Calculated properties

crystal, symmetry, functional, remark, ΔE_f [eV atom⁻¹], lab value
ZnHg7Se2Te4S2, P1, r²SCAN, doubtful: it includes the strain energy of another functional's geometry, -0.24, -
Ni₂W, #191, HSE06, doubtful: it includes the strain energy of another functional's geometry, 0.14, -
SnCaLi, #187, PBEsol, -, -0.61, -
LuY₂La₃O₉, #156, LDA, doubtful: it includes the strain energy of another functional's geometry, -3.52, -
Zr2AuAg, P4mm, rVV10, doubtful: it includes the strain energy of another functional's geometry, -0.33, -
In8SeS7, R3m, r2SCAN+D3(BJ), -, -0.73, -
Pd₄RhY₅, #123, PBEsol, -, -0.85, -
PtW₃, #223, BEEF-vdW, -, 0.05, -
Co₃Rh₃Ir₃VTa₂, #2, SevenNet-l3i5 (machine-learned potential), -, -0.44, -
AcNaPo₂, #166, SCAN, doubtful: it includes the strain energy of another functional's geometry, -1.22, -
GaSc₅N₆, #123, r²SCAN, -, -1.85, -
Pt₃Ni₂Ru, #38, r²SCAN, -, -0.01, -
Sr₃BaO₈, #25, vdW-DF-cx, doubtful: it includes the strain energy of another functional's geometry, -2.11, -
Ni₂LaGeN, #63, PBEsol, -, -0.77, -
Ir₃Ru₂NiBa₃Sb₅As, #1, PBEsol, -, -0.48, -
Pb5Se5S, C2/m, MS-PBEl, doubtful: it includes the strain energy of another functional's geometry, -0.32, -
Zn₃Mg₂SSe₄, #44, r2SCAN+D3(BJ), doubtful: it includes the strain energy of another functional's geometry, -1.11, -
GaInTe₅, #36, r2SCAN+D3(BJ), -, -0.29, -
Ti2N2O, Cmc21, PBEsol, -, -1.87, -
Au₂SrSiTe₃Se, #1, HSE06, -, -0.62, -
ZnLa₈, #139, HSE06, doubtful: it includes the strain energy of another functional's geometry, 0.02, -
PtHfSe₃Te, #8, r2SCAN+D3(BJ), -, -0.85, -
V₄GaIn₃O₁₆, #5, r²SCAN, -, -2.27, -
Cs₄H₂FBr, #47, HSE06, -, -1.23, -
L12 Al₃Ti, #221, PBEsol, -, -0.38, Al3Ti (I4/mmm): formation enthalpy -149.6 kJ/mol (from fcc Al and alpha-Ti)
Be2SnSiP4, I-4, SCAN+rVV10, doubtful: it includes the strain energy of another functional's geometry, -0.35, -
ScB₄, #127, SevenNet-0 (machine-learned potential), -, -0.53, -
NbZr₄C₅, #139, r²SCAN, -, -0.99, -
Zr₅Hf₃C₄S₂O₂, #6, r²SCAN, -, -1.74, -
AgZnMgF₅, #36, PBEsol, -, -2.36, -
TiRb₂Br₄I₂, #12, HSE06, -, -1.56, -
LaK₃Br₆, #148, r²SCAN, -, -2.21, -